{"compound": "RbKNaP", "space_group": "No. 186", "method": "r2SCAN", "theoretical band-gap energy [eV]": 0.7}
{"compound": "NbV₂B₆", "space_group": "No. 191", "method": "LDA", "N(E) within ~0.2 eV of EF [states/eV per atom]": 0.431}
{"compound": "MnCo₂Pb", "space_group": "No. 225", "method": "PBEsol", "formation enthalpy [eV/atom]": 0.3}
{"compound": "TiNb₅Al₂C₄", "space_group": "No. 156", "method": "PBEsol", "formation enthalpy [eV/atom]": -0.7}
{"compound": "Ta₃WV₄Ge₄", "space_group": "No. 107", "method": "MACE-MPA-0 (machine-learned potential)", "remark": "doubtful: the cell is unstable against strain in DFT", "incompressibility [GPa]": 210}
{"compound": "Hf₄N₄At₃Br", "space_group": "No. 42", "method": "r2SCAN+D3(BJ)", "theoretical band-gap energy [eV]": 1.5}
{"compound": "BaInGa₃", "space_group": "No. 119", "system": "under biaxial strain of +3% in the (001) plane", "method": "PET-MAD-S 1.6 (machine-learned potential)", "lowest Γ-point phonon frequency excluding acoustic modes (imaginary reported as negative) [cm-1]": 61.40}
{"compound": "BaCaAu₂P₂", "space_group": "No. 12", "method": "r2SCAN+SOC", "N(E) within ~0.4 eV of EF [states/eV per atom]": 0.141}